DFT results

r2SCAN predicts that PdAu2Zn2 in R-3m has a density of states within about 0.2 eV of the Fermi energy of 0.213 states/eV per atom. HSE06 predicts that the (101) surface of Au$_{2}$Sn in I4/mmm (6.8 Å film) has a density of states within about 0.2 eV of the Fermi energy of 0.296 states/eV per atom. r2SCAN gives the (100) surface of ditantalum silicide (Ta$_{2}$Si) in Pnma (16.8 Å film) a density of states within about 0.2 eV of the Fermi energy of 0.493 states/eV per atom. LDA gives LaIrSbO in P4/nmm a density of states within about 0.2 eV of the Fermi energy of 0.348 states/eV per atom. PBEsol+SOC predicts that the (001) surface of BaIr$_{2}$ in P4$_{3}$32 (10.0 Å film) has a density of states within about 0.2 eV of the Fermi energy of 0.731 states/eV per atom. PBEsol gives the (11$\bar{2}$0) surface of MgB in R$\bar{3}$m (7.8 Å film) a density of states within about 0.2 eV of the Fermi energy of 0.295 states/eV per atom. N12 predicts that the (100) surface of La3Ni2Ge2 in Immm (8.5 Å film) has a density of states within about 0.2 eV of the Fermi energy of 0.993 states/eV per atom. HSEsol gives the (001) surface of Sc$_{2}$TaNbGe$_{2}$ in P$\bar{4}$m2 (22.1 Å film) a density of states within about 0.2 eV of the Fermi energy of 0.693 states/eV per atom. HSE06 gives W$_{2}$RuNi$_{2}$Si$_{4}$ in P3m1 a density of states within about 0.2 eV of the Fermi energy of 0.314 states/eV per atom. r2SCAN predicts that the (11$\bar{2}$0) surface of ZrAuIn in P6$_{3}$mc (4.6 Å film) has a density of states within about 0.2 eV of the Fermi energy of 0.939 states/eV per atom. PBEsol predicts that the (101) surface of SrRh$_{2}$As$_{2}$ in I4/mmm (11.4 Å film) has a density of states within about 0.2 eV of the Fermi energy of 0.426 states/eV per atom. WC gives the (10$\bar{1}$0) surface of Y$_{3}$RuGa$_{3}$Ge$_{2}$ in P$\bar{6}$2m (6.0 Å film) a density of states within about 0.2 eV of the Fermi energy of 0.656 states/eV per atom.